First-principles data

| Crystal | Symmetry | Functional | Remark | Result | observed |
|---|---|---|---|---|---|
| BeGa2GeAs4 | I-42m | HSE06 | - | calculated smallest direct band-gap energy Eg,dir 1.66 eV; calculated band gap with SOC 1.23 eV; crystallographic density Dx 5.08 g/cm^3; energy relative to competing phases 13 meV per atom | - |
| Ga2Se5 | C2/m | HSE06 | - | calculated smallest direct band-gap energy Eg,dir 2.13 eV | - |
| Li2Ca2MgSn2Te6 | R-3m | r2SCAN+rVV10 | - | calculated smallest direct band-gap energy Eg,dir 1.26 eV | - |
| hexagonal YGaO3 | P63cm | r2SCAN+rVV10 | - | calculated smallest direct band-gap energy Eg,dir 3.67 eV | - |
| Li4Ca3Ge2N6 | C2/m | HSE06 | - | calculated smallest direct band-gap energy Eg,dir 3.87 eV; calculated band gap with SOC 3.86 eV | - |
| LiTaIrGa | F-43m | HSE06 | - | calculated smallest direct band-gap energy Eg,dir 2.10 eV; calculated band gap with SOC 1.39 eV | - |
| PrAl3C3 | P-6m2 | HSE06 | 4f levels left out | calculated smallest direct band-gap energy Eg,dir 1.36 eV; calculated band gap with SOC 0.55 eV | - |
| BiAsO3 | P21/c | r2SCAN+rVV10 | - | calculated smallest direct band-gap energy Eg,dir 3.40 eV | - |
| CuGaSiTe4 | I-4 | HSE06 | - | calculated smallest direct band-gap energy Eg,dir 2.10 eV; calculated band gap with SOC 1.39 eV; crystallographic density Dx 5.48 g/cm^3; energy relative to competing phases 12 meV per atom | CuGaSiTe4 (tetragonal): density = 5.32 g/cm³ (experimental density) |
| GeSeS | P21/c | r2SCAN+rVV10 | - | calculated smallest direct band-gap energy Eg,dir 2.25 eV | - |
| Ru2Si3 | Pca21 | HSE06 | - | calculated smallest direct band-gap energy Eg,dir 1.08 eV; calculated band gap with SOC 1.07 eV | Ru2Si3 (orthorhombic, Pbcn): band gap = 0.7 eV (resistivity vs temperature), band gap = 1.04 eV (single crystal, from electrical measurements) |
| ordered Sr0.25Ca0.75Se | R-3m | HSE06 | - | calculated smallest direct band-gap energy Eg,dir 3.86 eV; calculated band gap with SOC 2.82 eV | - |
| Sn3O2F2 | Cmc21 | HSE06 | - | calculated smallest direct band-gap energy Eg,dir 1.43 eV; calculated band gap with SOC 1.40 eV | - |
| Mg2AlO2(BO3) | Pbam | HSE06 | - | calculated smallest direct band-gap energy Eg,dir 7.39 eV | - |
| CuTiTeO6 | C2 | HSE06 | - | calculated smallest direct band-gap energy Eg,dir 3.70 eV | - |
| Mg2TiSnAs4 | I-42m | HSE06+D3 | - | calculated smallest direct band-gap energy Eg,dir 1.29 eV; crystallographic density Dx 4.23 g/cm^3; energy relative to competing phases 283 meV per atom | - |
| HgZnBe2Te4 | I-4 | r2SCAN+rVV10 | - | calculated smallest direct band-gap energy Eg,dir 1.76 eV | - |
| Be2TiO4 | R-3 | r2SCAN | - | calculated smallest direct band-gap energy Eg,dir 4.27 eV | - |
| Ga2SeS | R3m | HSE06 | - | calculated smallest direct band-gap energy Eg,dir 2.36 eV; calculated band gap with SOC 2.31 eV | - |
| Li10Mg4O9 | P42/nmc | HSE06 | - | calculated smallest direct band-gap energy Eg,dir 5.63 eV; crystallographic density Dx 2.37 g/cm^3; energy relative to competing phases 37 meV per atom | - |
| HgZnSn2P4 | I-4 | HSE06 | - | calculated smallest direct band-gap energy Eg,dir 1.06 eV; calculated band gap with SOC 1.02 eV; crystallographic density Dx 5.42 g/cm^3; energy relative to competing phases 7 meV per atom | - |
| Ca3PbCdS5 | Cm | HSE06 | - | calculated smallest direct band-gap energy Eg,dir 2.87 eV | - |
| PbAs2O6 | P21/m | r2SCAN | - | calculated smallest direct band-gap energy Eg,dir 3.88 eV | - |
| CoIrP4 | P21 | HSE06 | - | calculated smallest direct band-gap energy Eg,dir 1.42 eV; calculated band gap with SOC 1.08 eV | - |
| SmOBr | P4/nmm | r2SCAN | 4f levels left out | calculated smallest direct band-gap energy Eg,dir 5.01 eV | - |
| Y2ZnSe4 | Fd-3m | HSE06 | - | calculated smallest direct band-gap energy Eg,dir 1.06 eV; calculated band gap with SOC 0.91 eV | - |
| Na5Ca7Co4N12 | Pm | HSE06 | - | calculated smallest direct band-gap energy Eg,dir 1.45 eV | - |
| Li2PbO2 | I4/mmm | HSE06 | - | calculated smallest direct band-gap energy Eg,dir 2.74 eV; calculated band gap with SOC 2.52 eV | - |
| Cu2ZrSe3 | C2/m | HSE06 | - | calculated smallest direct band-gap energy Eg,dir 1.32 eV | - |
| LuAsO3 | Pnma | HSE06 | - | calculated smallest direct band-gap energy Eg,dir 4.45 eV; crystallographic density Dx 7.45 g/cm^3; energy relative to competing phases 86 meV per atom | - |
| TlSmMo2O8 | Pbcn | HSE06 | 4f levels left out | calculated smallest direct band-gap energy Eg,dir 4.27 eV; calculated band gap with SOC 4.06 eV | - |
| Ba2SrCa2Si2N6 | C2/c | HSE06 | - | calculated smallest direct band-gap energy Eg,dir 2.89 eV; calculated band gap with SOC 2.66 eV | - |